First-principles data

Within transition-state theory on r2SCAN+rVV10 (no better than guessing on published processes), the initial uptake of HfCl4 after the inhibitor aniline (100 Pa; a full layer wherever it stays) on bare Cu(100) versus amorphous SiO2 with 4.1 OH per nm² (precursor at 10 Pa) (remark: this method missed its lab check on sticking probabilities; first steps on ideal surfaces, not a film's selectivity; one patch of a glass that a learned potential made; the limits are for a further step that takes 1 s or no time; the slab has a lower form; this approach missed its lab check on selectivity; uptake on Cu(100) may be too high) is found to have a lower bound on the uptake rate on Cu(100) relative to that on SiO₂ at 150 °C, as log10 of -10.6, a lower bound on the uptake rate on Cu(100) relative to that on SiO₂ at 250 °C, as log10 of -11.6, a lower bound on the uptake rate on Cu(100) relative to that on SiO₂ at 350 °C, as log10 of -12.3, an upper limit of log10(R_Cu(100)/R_SiO₂) for uptake at 150 °C of -4.2, an upper limit of log10(R_Cu(100)/R_SiO₂) for uptake at 250 °C of -4.1 and an upper limit of log10(R_Cu(100)/R_SiO₂) for uptake at 350 °C of -4.0.